Ca-Pd-Sn compound Ca<sub>6</sub>Pd<sub>5</sub>Sn [Immm] by r2SCAN → small-sphere absorption in water over the 400–700 nm range 42 μm²/μm³, small-sphere absorption in water over the 700–1350 nm range 4.4 μm²/μm³